First-principles data

| crystal | symmetry | system | theory | result |
|---|---|---|---|---|
| FeAu₂ScO₄ | C2/m | (001) biaxial strain, ε = +1% | GGA-PBE | largest spin moment on one atom 3.823 μB; energy relative to the unstrained cell 1.360 meV/atom; mean in-plane stress, positive in tension 1.874 GPa |
| V₂LaCs₃O₈ | P2₁/m | - | r2SCAN meta-GGA | largest spin moment on one atom 0.000 μB |
| GaCrS₂Cl₂ | - | free-standing 2D crystal, fixed CrGaS₂Br₂ cell | GGA-PBEsol | largest spin moment on one atom 2.691 μB |
| FeBiZn₃O₆ | Cm | - | PBE+U | largest spin moment on one atom 4.240 μB |
| WNiBiO₆ | C2/m | - | r2SCAN meta-GGA | largest spin moment on one atom 1.640 μB |
| HfCoNa₂O₄ | C2/m | - | GGA-PBEsol | largest spin moment on one atom 2.551 μB |
| CrPd₃Rb₂O₆ | R-3m | - | r2SCAN meta-GGA | largest spin moment on one atom 2.770 μB |
| MnCl2 | - | sheet, on the lattice of MgCl2 | HSE06 hybrid DFT | largest spin moment on one atom 4.503 μB |
| VBaRbO₃ | Cmce | - | PBE+U | largest spin moment on one atom 1.810 μB |
| PdIrMn₂ | P4/mmm | - | LDA (VWN) | largest spin moment on one atom 3.081 μB |
| Pb₂Pt₂YGd | R3m | - | LAK | largest spin moment on one atom 6.925 μB |
| MnSe | I-4m2 | - | GGA-PBEsol | largest spin moment on one atom 3.773 μB |